When a Se_Br center in Rb2PtBr2I4 (I4/mmm) (1 in every 8 substituted) is calculated with MN15 (remark: doubtful: the cell's symmetry or starting geometry may have kept it from a lower structure), the calculated largest energy gap near the Fermi level is 2.409 eV and the calculated occupied-unoccupied gap is 2.409 eV. We ran hybrid DFT (HSE06) on a neutral Be vacancy (4-fold site) in NaBe4As3 (R-3m) (32-atom cell) (remark: doubtful: the k-mesh, or the interpolation on it, may be too coarse) and found that its calculated largest energy gap near the Fermi level is 1.095 eV. When a Nb_Sn center in CdZnSnSe4 (I-4) (1 in every 5 substituted) is calculated with hybrid DFT (HSE06), the calculated largest energy gap near the Fermi level is 1.211 eV, the calculated occupied-unoccupied gap is 0.777 eV, the net μ_spin per cell is 1 Bohr magnetons and the maximum spin magnetic moment on a single atom is 0.681 Bohr magnetons. When Ga3AlSe4 (P63mc) is calculated with optB88-vdW, the calculated largest energy gap near the Fermi level is 1.115 eV and the calculated occupied-unoccupied gap is 1.115 eV.